ZrNb3Al2C2 (space group P3m1) | PBEsol | formation energy -0.62 eV atom⁻¹
MgNiSn2 (space group Cmmm) | r2SCAN+rVV10 (remark: doubtful: it includes the strain energy of another functional's geometry) | formation energy -0.13 eV atom⁻¹
Al4Cu (space group I4/mmm, No. 139), neutral H_{i} defect, 25-atom cell, Al-rich | PBEsol | formation energy E_f 0.60 eV
Cu2ZrF8 (space group I422), (101) surface, 9.4 Å film | HSE06 (remark: doubtful: two programs disagree under PBEsol) | calculated band gap Eg 4.90 eV
AsSeCl (space group P21/m), sheet, 1 layer | HSE06+D3 | cleaving energy 0.18 J/m²
AgAlScZn(1 1 0) slab (space group F-43m, No. 216), 6.8 Å film | r2SCAN+SOC | surface energy 1.26 J/m²
In2Ru (space group P4/mmm, No. 123) | AM05 | electronic density of states near the Fermi level (within about 0.4 eV) 0.480 states/eV per atom
Pb6Te3SeS2 (space group Pmmm) | r²SCAN | formation energy -0.56 eV atom⁻¹
Ge2HgS2 (space group R-3m, No. 166) | PET-OMAD-S (machine-learned potential) | B0 22 GPa
Ag2Au6Ge (space group Cmmm, No. 65), neutral Ag_{Au} defect (next to 2 Ag, 7 Au and 2 Ge), 27-atom cell | r²SCAN | mean outward relaxation of the nearest neighbours around the defect -0.016 Å
GaIrO6Sr (space group P312, No. 149) | SevenNet-0 (machine-learned potential) (remark: without LO-TO splitting) | maximum zone-center phonon frequency (no LO-TO splitting) 663 cm-1
NbRuGe (space group P-6m2), (11-20) surface, 4.2 Å film | r2SCAN+D3(BJ)+SOC (remark: doubtful) | electronic density of states near the Fermi level (within about 0.2 eV) 0.819 states/eV per atom
CuAl2-type AgIn2, Au_{Ag} defect, 1 in 8 | r²SCAN | ΔE_sub -0.50 eV
ordered In0.25Ga0.75P0.25As0.75(11-20) slab (space group R3m, No. 160), 6.1 Å film | SOGGA | electron affinity (EA) 4.72 eV
ordered In0.8Ga0.2As0.2Sb0.8 (space group Imm2, No. 44) | HSE06 | calculated Eg (direct) 0.161 eV
As2GaK2Na, slab model of the (010) surface, about 7 Å thick, with Cs for the outermost K | HSE06 | calculated Eg (direct) 0.939 eV
Li2RuBr6 (space group P-31m), sheet, 2 layers | rVV10 | work function Φ 6.40 eV
HfInNiPt(1 1 0) slab (space group F-43m, No. 216), 4.5 Å film | PBEsol | work function Φ 4.34 eV
S5V3 (space group P1, No. 1) | r²SCAN (remark: doubtful: the average over energy may be far from the value at the Fermi level itself, and can even change the other way) | electronic density of states near the Fermi level (within about 0.4 eV) 0.324 states/eV per atom | spin polarization near EF -9.11 %
SrGeV2O8 (space group C2/m), (100) surface, 4.2 Å film | HSE06 | nearest-neighbor distance averaged over all atoms 1.756 Å | distance between the top and bottom atomic planes of the slab 2.819 Å | shortest interatomic distance d_min 1.604 Å
ordered Cd0.5Zn0.5S0.5Se0.5 (space group R3m, No. 160), neutral V_{Zn} defect (site 2 of 4), 48-atom cell, from the pure elements | PBEsol (remark: doubtful) | formation energy E_f 3.68 eV
NiPtScSn (space group F-43m, No. 216), Zr_{Sc} defect, 1 in 8 | r²SCAN | electronic density of states near the Fermi level (within about 0.4 eV) 0.551 states/eV per atom
barium cuprate (BaCuO2) (space group P3_121, No. 152), (10-10) facet, 11.4 Å film | r²SCAN | work function Φ 3.83 eV
BaCaOSb2Sr2(1 0 0) slab (space group I4mm, No. 107), 4.9 Å film | PBEsol | electron affinity (EA) 1.75 eV
Cu4PdPt5(1 0 1) slab (space group P4/mmm, No. 123), 10.8 Å film | EAM (force field) | surface energy 2.42 J/m²
HfMn2Nb(1 1 0) slab (space group P4/mmm, No. 123), 6.5 Å film | MVS (remark: doubtful) | work function Φ 4.46 eV
ordered Cd0.2Hg0.2Zn0.6Se (space group Cm, No. 8) | mTASK | lowest photon energy hν with α ≥ 10 μm⁻¹ 3.333 eV | reflectance at 589 nm 19.65 % | 589 nm refractive index 2.570 | 193 nm refractive index 2.620 | imaginary refractive index (193 nm) 0.949
TiTa2WN4 (space group P3m1), Pb substituting for Ta (site 1 of 2), 1 in 8 | MACE-MPA-0 (machine-learned potential) | ΔE_sub 5.62 eV
Ta3GaC2 (space group P63/mmc), neutral Ta vacancy (3-fold site), 48-atom cell, from the pure elements | r²SCAN | formation energy E_f 3.10 eV
ordered Mg0.5Cd0.25Zn0.25Te (space group Cm, No. 8), neutral Cd_{Zn} defect, 32-atom cell, from the pure elements | SevenNet-0 (machine-learned potential) | formation energy E_f 0.01 eV
ordered In0.75Ga0.25 (space group Pm-3m, No. 221) | PBEsol | V/N 23.7 Å^3/atom
tin(II) bromide (SnBr2) (space group P-3m1, No. 164), nanosheet, 2 layers | LDA | electron affinity (EA) 4.67 eV